Calculated properties

Crystal, Space group, System, Method, Result
CsFrAt2, P4/mmm, -, SCAN+rVV10, atomic volume 51.3 Å³ per atom
Pb3Ge7, R3m, on the lattice of Sn3Ge7, GGA-PBEsol, N(E) within ~0.2 eV of E_F 0.241 states/eV per atom